Simulation summary

When Gd2RuB6 (Pbam, orthorhombic) is calculated with r²SCAN, the formation energy is -0.66 eV/atom.

We ran r²SCAN on BaNiO3-type barium titanium sulfide and found that its formation energy is -1.94 eV/atom.

When Mg5Zn4 (C2/m) is calculated with r²SCAN, the formation energy is -0.03 eV/atom.

When Sc3MgCo2 (P4/mmm, tetragonal) is calculated with r²SCAN, the formation energy is -0.26 eV/atom.

When KLuMo2O8 (Pbcn) is calculated with r²SCAN, the formation energy is -2.62 eV/atom.

When C14S4F8 (P2_1/c, monoclinic) is calculated with r2SCAN+rVV10, the formation energy is -0.44 eV/atom.

When Ag14AuAl (Amm2, orthorhombic) is calculated with r²SCAN, the formation energy is -0.03 eV/atom.

We ran r2SCAN+rVV10 on Ca2(O2)Cl2 (C2/m, monoclinic) and found that its formation energy is -2.49 eV/atom.

We ran r²SCAN on LaZrSn (I4/mmm, tetragonal) and found that its formation energy is -0.67 eV/atom.

When MgPtAuZn (I-4m2, tetragonal) is calculated with r²SCAN, the formation energy is -0.57 eV/atom.

When Ag5Au4Zn (P-1, triclinic) is calculated with r²SCAN, the formation energy is -0.09 eV/atom.

We ran r2SCAN+rVV10 on francium hydride (Pm-3m, cubic) and found that its formation energy is -0.22 eV/atom.

When Na2Cu2CrTe4 (C2/m, monoclinic) is calculated with r²SCAN, the formation energy is -0.54 eV/atom.

When Pa2MoSi2 (P4/mbm) is calculated with r²SCAN, the formation energy is -0.51 eV/atom.

We ran r²SCAN on Cu12GeSi3 (P4/mmm) and found that its formation energy is -0.02 eV/atom.

When RbLiPuCl6 (P-31c, trigonal) is calculated with r2SCAN+U, the formation energy is -2.12 eV/atom.